Computed values

GAM gives the Sc4PdGa3 (110) surface in P4/mmm, no. 123 (thickness t = 11.7 Å) (remark: doubtful: it includes the strain energy of another functional's geometry) a surface energy σ of 1.4 J m⁻².
MEAM (force field) gives the Pd5Ni7 (100) surface in C2/m, no. 12 (thickness t = 17.5 Å) a surface energy σ of 1.6 J m⁻².
DFT-r2SCAN gives the (010) surface of Sc2InN3 in C2/c (14.4 Å film) a surface energy σ of 2.3 J m⁻².
DFT-HSE06 predicts that the Sc4Au3Sn (10-10) surface in R-3m, no. 166 (thickness t = 5.6 Å) (remark: doubtful: it includes the strain energy of another functional's geometry) has a surface energy σ of 1.2 J m⁻².
DFT-r2SCAN gives the L12 Pt3Sn (111) surface in Pm-3m, no. 221 (thickness t = 6.9 Å) a surface energy σ of 1.4 J m⁻².
MACE-MPA-0 (machine-learned potential) gives the TiNi2Cu (110) surface in P4/mmm, no. 123 (thickness t = 8.6 Å) a surface energy σ of 1.6 J m⁻².
DFT (LDA) gives the ScSbSe (110) surface in P4/nmm, no. 129 (thickness t = 8.0 Å) (remark: doubtful: it includes the strain energy of another functional's geometry) a surface energy σ of 0.7 J m⁻².
EAM (force field) gives the Ni3CuAl3 (11-20) surface in R3m, no. 160 (thickness t = 5.3 Å) a surface energy σ of 1.4 J m⁻².
DFT-HSE06 gives the YPdBC (100) surface in P4/nmm, no. 129 (thickness t = 11.1 Å) (remark: doubtful: it includes the strain energy of another functional's geometry) a surface energy σ of 1.8 J m⁻².
DFT-r2SCAN predicts that the Ca4GeS5 (100) surface in I4, no. 79 (thickness t = 17.7 Å) has a surface energy σ of 0.6 J m⁻².
WC predicts that the CuGe2As3 (010) surface in Imm2, no. 44 (thickness t = 17.7 Å) (remark: doubtful: it includes the strain energy of another functional's geometry) has a surface energy σ of 0.7 J m⁻².
DFT-HSE06 predicts that the (101) surface of Sc5Zn4Al in P4/mmm (13.0 Å film) (remark: doubtful: it includes the strain energy of another functional's geometry) has a surface energy σ of 1.6 J m⁻².
DFT-PBEsol predicts that the (11-20) surface of SrCaRhGa in R3m (4.3 Å film) has a surface energy σ of 0.7 J m⁻².
DFT-PBEsol predicts that the HfTi2C2N (11-20) surface in P3m1, no. 156 (thickness t = 7.8 Å) has a surface energy σ of 3.6 J m⁻².
DFT-PBEsol predicts that the ScAu5 (010) surface in C2/m, no. 12 (thickness t = 8.1 Å) has a surface energy σ of 1.3 J m⁻².
MACE-MPA-0 (machine-learned potential) predicts that the Co2Ag2Cu3 (001) surface in C2/m, no. 12 (thickness t = 11.8 Å) has a surface energy σ of 1.0 J m⁻².
DFT-HSE06 predicts that the Li3AcBi2 (11-20) surface in P-3m1, no. 164 (thickness t = 9.5 Å) has a surface energy σ of 0.6 J m⁻².
DFT-HSE06 gives the (100) surface of In3NSb2 in I-4m2 (6.3 Å film) (remark: doubtful: it includes the strain energy of another functional's geometry) a surface energy σ of 0.4 J m⁻².
DFT-HSE06 gives the Ba4SbBr5 (110) surface in C2/m, no. 12 (thickness t = 4.7 Å) a surface energy σ of 0.3 J m⁻².
DFT (LDA) gives the PtAg3 (010) surface in C2/m, no. 12 (thickness t = 8.5 Å) (remark: doubtful: it includes the strain energy of another functional's geometry) a surface energy σ of 1.7 J m⁻².
r²SCAN+SOC predicts that the (110) surface of TiNb in P4/mmm (9.7 Å film) has a surface energy σ of 2.1 J m⁻².
optB88-vdW predicts that the (11-20) surface of Mg2YPd4Al in R-3m (11.3 Å film) (remark: doubtful: it includes the strain energy of another functional's geometry) has a surface energy σ of 1.2 J m⁻².
PET-MAD-S 1.6 (machine-learned potential) predicts that the CsBr3 (11-20) surface in R-3m, no. 166 (thickness t = 16.0 Å) has a surface energy σ of 0.1 J m⁻².
PET-MAD-S 1.6 (machine-learned potential) predicts that the (010) surface of Ti2VSi3 in Amm2 (7.5 Å film) has a surface energy σ of 2.3 J m⁻².